First-principles data

Compound	Symmetry	System	Theory	Remark	Computed bandgap energy [eV]
Li2CdSiS2Se2	Cc, #9	(001)-plane biaxial strain: -0.75%	HSE12	-	3.4
SrIrNi	Imma	+0.8% uniaxial strain along [100]	DFT (PBEsol)	-	0.0
La6In2SnGe	F222, #22	-	HSE12	-	0.0
rhombohedral YOCl	-	-	DD-r2SCANH	-	7.2
FePS4	C2/m, #12	-	HSE06 hybrid DFT	doubtful: the run may have ended in a false, metastable or unconverged electronic or spin state	1.3
CaZn2S3	C2/m, #12	-	r2SCAN meta-GGA	-	2.1
Ti2TaMoGeSi	Pm	-	DFT (PBEsol)	-	0.0
LiAgAl2Se4	I-4, #82	fixed LiAgGa2Se4 cell	HSE06 hybrid DFT	-	3.1